Simulation summary

crystal & system & theory & remark & initial-state contribution to the defect-induced Si 2p binding-energy shift of an atom 3.2 Å from the defect's center [eV] & initial-state contribution to the defect-induced O 1s binding-energy shift of an atom 3.2 Å from the defect's center [eV] & initial-state contribution to the defect-induced O 1s binding-energy shift of an atom 3.5 Å from the defect's center [eV] & initial-state contribution to the defect-induced O 1s binding-energy shift of an atom 3.6 Å from the defect's center [eV] & initial-state contribution to the defect-induced O 1s binding-energy shift of an atom 3.8 Å from the defect's center [eV] & defect-induced initial-state Si 2p binding-energy shift averaged over 2 atoms 3.9 Å from the defect center [eV] \\
\hline
SiO$_{2}$ on (110) silicon & interstitial H (charge -1; 1.1 Å into the amorphous SiO2 from the interface; nearest its centre are H at 0.0 Å, Si at 1.5 Å and O at 2.4 Å) in a stack & PBEsol on HSE06 geometries & atoms' shifts narrowly missed their lab check; one small model of the interface & -0.36 & -0.15 & -0.16 & -0.17 & -0.17 & -0.15 \\